DFT results

wurtzite GaN with Sc on 33.3% of the cation sites, (0001) film at 0% biaxial strain, one quasi-random Ga32Sc16N48 cell by r2SCAN+rVV10 => mean Born effective charge of Ga (perpendicular to c) 2.71 e, mean Born effective charge of Ga (along c) 2.81 e, mean Born effective charge of Sc (perpendicular to c) 3.03 e, mean Born effective charge of Sc (along c) 3.29 e, mean Born effective charge of N (perpendicular to c) -2.82 e, mean Born effective charge of N (along c) -2.97 e
α-cristobalite SiO2(101) with single silanols (one OH per surface Si) at 4.9 per nm², reaction O-H* + SiMe2(NMe2)2 → O-SiMe2(NMe2)* + HNMe2 (first ligand exchange), slab model with a 1.63 nm² lateral cell by RPBE//r2SCAN+rVV10 (remark: r2SCAN+rVV10 missed its lab check on barriers; a higher saddle may lie on the way; the by-product is still bonded) => reverse barrier (from the adsorbed products) -0.07 eV
cleavage of bromine from surface-bound Al(CH3)BrCl, with Al(CH3)Cl and Br both staying adsorbed, on Al3Ti(110) terminated by aluminum by RPBE//rev-vdW-DF2 (remark: this method puts whole depositions too far uphill) => reaction energy (each species adsorbed separately) 0.06 eV
anatase cell of 16 TiO2 units with aluminum replacing 1 of the titanium atoms and 1 Li in the interstices, lowest-energy config. found, stress σ = 0, s.g. C2, ideal anatase axes a ≤ b by DFT (PBEsol) (remark: not checked against measurements; includes local shifts around the defects) => mean polar displacement of Ti along a 0.004 Å, mean polar displacement of Ti along b 0.004 Å, mean polar displacement of Ti along c 0.000 Å, ionic polarization from formal charges 0.8 μC/cm²
monoclinic hafnium dioxide, N_{i} center, each chemical potential set to the energy per atom of the pure element by HSE06 hybrid DFT (remark: a lower state may be missing; not checked against measurements) => formation energy with Fermi level in mid gap 4.66 eV, most stable charge with Fermi level in mid gap -1 e, formation energy with Fermi level at valence band top (charge +3) -0.55 eV, formation energy with Fermi level at valence band top (charge +2) 0.41 eV, formation energy with Fermi level at valence band top (charge +1) 2.42 eV, formation energy with Fermi level at valence band top (charge 0) 4.93 eV
zinc-blende GaAs (F-43m), interstitial N, charge -1, no free-carrier scattering, 1e20 defects/cm³, 300 K, relaxation-time approximation by PBEsol (partly with r2SCAN force constants) + T-matrix and Boltzmann transport (remark: the same calculation in r2SCAN missed its lab check on dopants that give free carriers; the defect's scattering is probably a little low; from a small supercell, whose images affect the defect strongly; rough, as it relaxed to another structure than r2SCAN's; that move may be an artifact of one k-point; rough, as its distortion may be an artifact of one k-point) => phonon frequency (below which 50% of the heat is carried) 1.6 THz, phonon mean free path (below which 50% of the heat is carried) 80 nm
solution reaction HF + Ti(OH)3(OTi(OH)3) → TiF(OH)3 + Ti(OH)4 (solvent: water), 1 M undissociated species in pure water, implicit solvent only by LC-ωPBE-D3(BJ)/SMD//B3LYP-D4 (remark: checked against only a few measurements; the continuum hydrates HF too weakly) => Gibbs energy of reaction at 25 °C -39.4 kJ/mol
zinc-blende InP (F-43m), Fe on In's site, in the growth that favours it most, with chemical potentials relative to the elements of -0.25 eV for Fe and 0 eV for In by r2SCAN+rVV10 with HSE06 band edges (remark: the defect may not keep this charge in a larger cell; not checked against measurements) => formation energy with Fermi level at valence band top (charge +1) 2.24 eV
fluorite-type nickel disilicide, monocrystalline with (110) top facet, current flow along [1-10], zero surface specularity by r2SCAN + a Boltzmann size-effect model (remark: not checked against measurements; its bulk resistivity comes from a calculation that missed its lab check) => thin-film resistivity at 295 K (5 nm thick) 27.6 μΩ cm, thin-film resistivity at 295 K (10 nm thick) 20.0 μΩ cm, thin-film resistivity at 295 K (20 nm thick) 15.7 μΩ cm
gaseous AuMe(CNMe), name: methyl(methyl isocyanide)gold by binary-encounter-Bethe (BEB) theory on Hartree-Fock orbitals with an ωB97M-V threshold (remark: not checked against measurements; Hartree-Fock's electronic state may differ from DFT's) => peak total electron-impact ionization cross section 15.2 Å², electron energy at the peak of the ionization cross section 78 eV
the reaction Mo(N(CH3)2)4* + O* → Mo(CH3NCH2)(N(CH3)2)3* + OH* on Mo(321) by r2SCAN+rVV10//rev-vdW-DF2 (remark: the same calculation in rev-vdW-DF2 missed its lab check) => activation barrier from the separately adsorbed reactants 1.08 eV
wurtzite AlN(0001) thin-film capacitor with its top and bottom Pt(111) electrodes shorted together, film thickness 10 cation planes, face-centered cubic platinum strained in-plane to match the film, atomically sharp interfaces, single-domain state by PBEsol with a finer k-mesh on r2SCAN+rVV10 geometries (remark: the same calculation in r2SCAN+rVV10 missed its lab check; an electrode reconstructed; includes any change in the interface's bonding) => change in the electron barrier on polarization switching (pointing away from the electrode minus toward it) -0.04 eV